First-principles data

When acid hydrolysis of the Ti–O bond in the TiO2 cluster model Ti(OH)2F-OTi(OH)3 by aqueous H3O⁺ (3 additional explicit water molecules, 1 M etchant, hydrolysis) is calculated with ωB97M-V/SMD//B3LYP-D4 (remark: this method missed its lab check; includes the metal's uptake of water; the metal may hold too few waters; forms with a further bridge, which can be much lower, were left out), the Gibbs energy change ΔG for forming the prereaction complex from the separated reactants at 25 °C is -31.3 kJ mol⁻¹, the ΔG‡ (Ti–O cleavage, 25 °C, vs. separated reactants) is 15.2 kJ mol⁻¹ and the ΔGPC relative to isolated reactants (T = 25 °C) is 4.4 kJ mol⁻¹.
We ran ωB97M-V/SMD//B3LYP-D4 on neutral Ge–O bond hydrolysis in Ge(OH)3–OGe(OH)3 (GeO2 cluster model) in water (in neat water with 2 additional explicit waters, associative route) (remark: this method missed its lab check) and found that its Gibbs energy change ΔG for forming the prereaction complex from the separated reactants at 25 °C is 6.7 kJ mol⁻¹, its relative Gibbs energy of TS1 (Ge-O formation, 25 °C, separated reactants taken as zero) is 29.6 kJ mol⁻¹, its relative free energy ΔG of the adduct IM1 at 25 °C (separated reactants taken as zero) is 25.0 kJ mol⁻¹, its Gibbs free energy of the second intermediate (adduct) relative to the separated reactants at 25 °C is 59.5 kJ mol⁻¹ and its ΔGPC relative to isolated reactants (T = 25 °C) is 10.7 kJ mol⁻¹.
When the aqueous cleavage of the Sn-O bond of SnF3-OSn(OH)3 (a cluster model of SnO2) by HF with H3O⁺ (3 further explicit waters, etchant at 1 mol/L, its parts already together, a path on which the metal first binds the new group) is calculated with LC-ωPBE-D3(BJ)/SMD//B3LYP-D4 (remark: this method missed its lab check; includes the metal's uptake of water; the metal may hold too few waters; forms with a further bridge, which can be much lower, were left out), the Gibbs energy change ΔG for forming the prereaction complex from the separated reactants at 25 °C is -165.6 kJ mol⁻¹, the free energy of TS1 (Sn–F formation with H transfer) relative to the isolated reactants at 25 °C is -102.8 kJ mol⁻¹, the free energy at 25 °C of the intermediate with the bond unbroken and a new non-aqua ligand on the metal centre, relative to the isolated reactants is -189.4 kJ mol⁻¹ and the Gibbs energy of the Sn–O cleavage transition state (TS2) at 25 °C measured from the reactants at infinite separation is -121.5 kJ mol⁻¹.
We ran r2SCAN-D4/SMD//B3LYP-D4 on aqueous-phase Ta–N bond scission by F⁻ in the model cluster TaO(OH)2-NHTaO(OH)2 for the oxidised surface of tantalum nitride (3 additional explicit water molecules, 1 M etchant, pathway in which the metal first binds the incoming group) (remark: this method missed its lab check; includes the metal's uptake of water; the metal may hold too few waters; forms with a further bridge, which can be much lower, were left out) and found that its Gibbs energy change ΔG for forming the prereaction complex from the separated reactants at 25 °C is -94.8 kJ mol⁻¹, its relative Gibbs energy of TS1 (Ta-F formation, 25 °C, separated reactants taken as zero) is -82.7 kJ mol⁻¹, its free energy at 25 °C of the intermediate with the bond unbroken and a new non-aqua ligand on the metal centre, relative to the isolated reactants is -148.0 kJ mol⁻¹, its Gibbs energy of the Ta–N cleavage transition state (TS2) at 25 °C measured from the reactants at infinite separation is -112.4 kJ mol⁻¹ and its ΔGPC relative to isolated reactants (T = 25 °C) is -189.2 kJ mol⁻¹.
When OH⁻-induced rupture of the Si–Si bond in the model SiGe cluster Si(OH)3-Si(GeH3)3 in water (3 additional explicit H₂O, etchant at 1 mol L⁻¹, associative reaction path) is calculated with r2SCAN-D4/SMD//B3LYP-D4 (remark: this method missed its lab check), the Gibbs energy change ΔG for forming the prereaction complex from the separated reactants at 25 °C is -25.3 kJ mol⁻¹, the free energy of TS1 (Si–O formation with H transfer) relative to the isolated reactants at 25 °C is 33.3 kJ mol⁻¹, the relative free energy ΔG of the adduct IM1 at 25 °C (separated reactants taken as zero) is 8.4 kJ mol⁻¹, the G(INT2) − G(separated reactants) at 25 °C (bond broken, new group on the center) is -49.5 kJ mol⁻¹, the G(TS3, H transfer) − G(isolated reactants) at 25 °C is -40.2 kJ mol⁻¹ and the ΔGPC relative to isolated reactants (T = 25 °C) is -100.8 kJ mol⁻¹.
We ran ωB97M-V/SMD//B3LYP-D4 on Si-C cleavage by HF(aq) in SiF3-CH2CH2SiH3 (cluster model for SiC or SiCO) (3 additional explicit H₂O, etchant at 1 mol L⁻¹, associative reaction path) (remark: this method missed its lab check) and found that its Gibbs energy change ΔG for forming the prereaction complex from the separated reactants at 25 °C is 30.2 kJ mol⁻¹, its ΔG(separated reactants → TS1) for Si-F formation with 2 H transfers at 25 °C is 45.2 kJ mol⁻¹, its Gibbs free energy of the intermediate (adduct) relative to the separated reactants at 25 °C is 25.2 kJ mol⁻¹, its Gibbs energy of the second transition state relative to the separated reactants (Si-O forms, Si-C breaks and 2 H transfers, 25 °C) is 136.6 kJ/mol and its ΔGPC relative to isolated reactants (T = 25 °C) is -78.8 kJ mol⁻¹.
We ran DLPNO-CCSD(T)/CBS//B3LYP-D4 plus ωB97M-V/SMD solvation on the aqueous cleavage of the Si-H bond of Si(SiH3)3-H (a cluster model of silicon) by F⁻ (2 further explicit waters, etchant at 1 mol/L, associative path) (remark: this method missed its lab check) and found that its Gibbs energy change ΔG for forming the prereaction complex from the separated reactants at 25 °C is 32.1 kJ mol⁻¹, its relative Gibbs energy of TS1 (Si-F formation, 25 °C, separated reactants taken as zero) is 60.1 kJ mol⁻¹, its Gibbs free energy of the intermediate (adduct) relative to the separated reactants at 25 °C is 49.8 kJ mol⁻¹, its relative Gibbs energy of TS2 (Si-H cleavage and H transfer, 25 °C, separated reactants = 0) is 109.2 kJ mol⁻¹ and its ΔGPC relative to isolated reactants (T = 25 °C) is 4.2 kJ mol⁻¹.
We ran ωB97M-V/SMD//B3LYP-D4 on the aqueous cleavage of the Si-Si bond of Si(OH)-Si at a corner of a ten-atom cage cut from silicon and capped with H, as on a (111) face (a cluster model of silicon) by water (helped by NH3) (3 further explicit waters, etchant at 1 mol/L, direct path with no adduct) (remark: this method missed its lab check) and found that its Gibbs energy change ΔG for forming the prereaction complex from the separated reactants at 25 °C is 19.2 kJ mol⁻¹, its G_TS1 − ΣG(isolated reactants) at 25 °C (forming Si–O and breaking Si–Si with H transfer) is 57.3 kJ mol⁻¹, its G_rel of the intermediate after bond scission and attachment of a new group to the center (25 °C, reference: separated reactants) is 40.1 kJ mol⁻¹, its ΔG‡(TS2, H transfer) measured from the separated reactants at 25 °C is 54.3 kJ mol⁻¹ and its ΔGPC relative to isolated reactants (T = 25 °C) is -54.2 kJ mol⁻¹.
When the cleavage of the Si–O bond by aqueous HF2⁻ in the SiH2(GeH3)-OH cluster model of SiGe (3 additional explicit H₂O, etchant at 1 mol L⁻¹, associative reaction path) is calculated with PBE0-D3(BJ)/SMD//B3LYP-D4 (remark: this method missed its lab check), the Gibbs energy change ΔG for forming the prereaction complex from the separated reactants at 25 °C is 17.1 kJ mol⁻¹, the relative free energy ΔG of the adduct IM1 at 25 °C (separated reactants taken as zero) is 36.6 kJ mol⁻¹, the Gibbs free energy change from the isolated reactants to the second transition state (involving 2 H transfers) at 25 °C is 40.6 kJ mol⁻¹, the Gibbs free energy of the second intermediate (adduct) relative to the separated reactants at 25 °C is 20.6 kJ mol⁻¹ and the ΔGPC relative to isolated reactants (T = 25 °C) is 2.2 kJ mol⁻¹.
We ran r2SCAN-D4/SMD//B3LYP-D4 on Ge-H bond breaking of GeH2(GeH3)-H, modeling germanium, by water with the help of H3PO4 in aqueous medium (3 extra explicit H2O, [etchant] = 1 M, direct route, no adduct) (remark: this method missed its lab check) and found that its Gibbs energy change ΔG for forming the prereaction complex from the separated reactants at 25 °C is 30.5 kJ mol⁻¹, its activation free energy ΔG‡ for Ge–H scission with Ge–O bond formation and 2 H transfers at 25 °C (referenced to infinitely separated reactants) is 139.6 kJ mol⁻¹ and its ΔGPC relative to isolated reactants (T = 25 °C) is 29.2 kJ mol⁻¹.
We ran PBE0-D3(BJ)/SMD//B3LYP-D4 on the aqueous cleavage of the Si-O bond of Si(NH2)3-OSiH3 (a cluster model of silicon oxynitride) by water (helped by NH3) (3 further explicit waters, etchant at 1 mol/L, associative path) (remark: this method missed its lab check) and found that its Gibbs energy change ΔG for forming the prereaction complex from the separated reactants at 25 °C is 10.5 kJ mol⁻¹, its free energy of TS1 (Si–O formation with H transfer) relative to the isolated reactants at 25 °C is 39.9 kJ mol⁻¹, its relative free energy ΔG of the adduct IM1 at 25 °C (separated reactants taken as zero) is 41.0 kJ mol⁻¹, its Gibbs free energy of the second intermediate (adduct) relative to the separated reactants at 25 °C is -9.3 kJ mol⁻¹, its ΔG‡ for Si-O bond cleavage via TS3 measured from the separated reactants at 25 °C is 58.2 kJ mol⁻¹ and its ΔGPC relative to isolated reactants (T = 25 °C) is -19.7 kJ mol⁻¹.
When the aqueous oxidation of the Si-H bond of Si-H at a corner of a ten-atom cage cut from silicon and capped with H, as on a (111) face (a cluster model of silicon) by H2O2 with NH3 (3 additional explicit water molecules, 1 M preassociated etchant, stepwise oxidation) is calculated with LC-ωPBE-D3(BJ)/SMD//B3LYP-D4 (remark: this method missed its lab check), the Gibbs energy change ΔG for forming the prereaction complex from the separated reactants at 25 °C is 22.7 kJ mol⁻¹, the relative Gibbs energy of TS1 (Si-O formation, 25 °C, separated reactants taken as zero) is 67.2 kJ mol⁻¹, the Gibbs free energy of the intermediate (adduct) relative to the separated reactants at 25 °C is 65.2 kJ mol⁻¹, the G(TS2) − G(separated reactants) for H–O bond making, Si–H and O–O bond breaking and H transfer at 25 °C is 142.9 kJ mol⁻¹ and the ΔGPC relative to isolated reactants (T = 25 °C) is -378.5 kJ mol⁻¹.
We ran ωB97M-V/C-PCM//B3LYP-D4 on Si–Si bond rupture in aqueous medium with OH⁻ as the etching species (silicon represented by the cluster Si(SiH3)2(OH)–SiH3) (6 additional explicit H₂O, etchant at 1 mol L⁻¹, associative reaction path) (remark: this method missed its lab check) and found that its Gibbs energy change ΔG for forming the prereaction complex from the separated reactants at 25 °C is -17.3 kJ mol⁻¹, its free energy of TS1 (Si–O formation with H transfer) relative to the isolated reactants at 25 °C is 28.6 kJ mol⁻¹, its relative free energy ΔG of the adduct IM1 at 25 °C (separated reactants taken as zero) is 9.9 kJ mol⁻¹, its ΔG‡ of TS2 (Si–Si scission, 25 °C) measured from the separated reactants is 25.5 kJ mol⁻¹, its G(INT2) − G(separated reactants) at 25 °C (bond broken, new group on the center) is -0.8 kJ mol⁻¹ and its G(TS3, H transfer) − G(isolated reactants) at 25 °C is 2.5 kJ mol⁻¹.
We ran DLPNO-CCSD(T)/CBS//B3LYP-D4 plus ωB97M-V/SMD solvation on Si–Si bond rupture in aqueous medium with HF2⁻ as the etching species (silicon represented by the cluster SiF3–SiH2SiH3) (3 additional explicit H₂O, etchant at 1 mol L⁻¹, associative reaction path) (remark: this method missed its lab check) and found that its Gibbs energy change ΔG for forming the prereaction complex from the separated reactants at 25 °C is 20.7 kJ mol⁻¹, its relative free energy ΔG of the adduct IM1 at 25 °C (separated reactants taken as zero) is -10.0 kJ mol⁻¹, its free energy of the Si–F bond-forming/H-transfer transition state TS2 at 25 °C relative to the reactants at infinite separation is 16.6 kJ mol⁻¹, its Gibbs free energy of the second intermediate (adduct) relative to the separated reactants at 25 °C is 4.0 kJ mol⁻¹, its Gibbs energy of the third transition state relative to the separated reactants (Si-Si breaks and H transfer, 25 °C) is 49.1 kJ/mol and its ΔGPC relative to isolated reactants (T = 25 °C) is -147.4 kJ mol⁻¹.
When the aqueous cleavage of the Ge-Ge bond of Ge(GeH3)(OH)2-GeH3 (a cluster model of germanium) by F⁻ (6 further explicit waters, etchant at 1 mol/L, associative path) is calculated with r2SCAN-D4/SMD//B3LYP-D4 (remark: this method missed its lab check), the Gibbs energy change ΔG for forming the prereaction complex from the separated reactants at 25 °C is 1.7 kJ mol⁻¹, the relative Gibbs energy of TS1 (Ge-F formation, 25 °C, separated reactants taken as zero) is 36.1 kJ mol⁻¹, the relative free energy ΔG of the adduct IM1 at 25 °C (separated reactants taken as zero) is 32.7 kJ mol⁻¹, the ΔG‡ of TS2 (Ge–Ge scission, 25 °C) measured from the separated reactants is 99.3 kJ mol⁻¹, the G(INT2) − G(separated reactants) at 25 °C (bond broken, new group on the center) is 83.8 kJ mol⁻¹ and the G(TS3, H transfer) − G(isolated reactants) at 25 °C is 88.2 kJ mol⁻¹.
When the aqueous cleavage of the Si-H bond of Si(SiH3)2(OH)-H (a cluster model of silicon) by water (helped by NH3) (3 further explicit waters, etchant at 1 mol/L, associative path) is calculated with ωB97M-V/C-PCM//B3LYP-D4 (remark: this method missed its lab check), the Gibbs energy change ΔG for forming the prereaction complex from the separated reactants at 25 °C is 19.8 kJ mol⁻¹, the free energy of TS1 (Si–O formation with H transfer) relative to the isolated reactants at 25 °C is 50.0 kJ mol⁻¹, the relative free energy ΔG of the adduct IM1 at 25 °C (separated reactants taken as zero) is 45.6 kJ mol⁻¹, the G(INT2) − G(separated reactants) at 25 °C (bond broken, new group on the center) is 65.6 kJ mol⁻¹ and the ΔGPC relative to isolated reactants (T = 25 °C) is -47.2 kJ mol⁻¹.